DFT-r2SCAN predicts that SrPdPt3Ag [R3m] has a calculated bandgap of 0.0 eV.

EAM (force field) predicts that Ti3Mo [P4/nmm] (remark: doubtful: the cell is unstable against strain in DFT) has an elastic stiffness c44 of 90.47 GPa, a Poisson's ratio (Hill) of 0.323, a longitudinal wave velocity of the polycrystalline aggregate of 6.036 km/s, a vt (polycrystal) of 3.090 km/s and a Debye temperature (elastic) of 400.5 K. When Ti0.75Mo0.25 (alloy, bcc (β), Im-3m) is measured, the Debye temperature is 320 K (calorimetric, low-temperature specific heat).

DFT-PBEsol gives ScTiP2 [P4/mmm] (remark: without LO-TO splitting) a highest optical phonon frequency at Γ of 414 cm⁻¹.

rVV10 gives ZrV2S5Se [Cm] a DOS within ~0.2 eV of EF of 0.454 states/eV per atom, a spin polarization ratio near the Fermi energy of 75.33 %, a Hill shear modulus of 22.42 GPa, a VRH-averaged elastic modulus E of 56.44 GPa, a maximum local spin moment of 1.000 Bohr magnetons and a Poisson's ratio (Hill) of 0.259.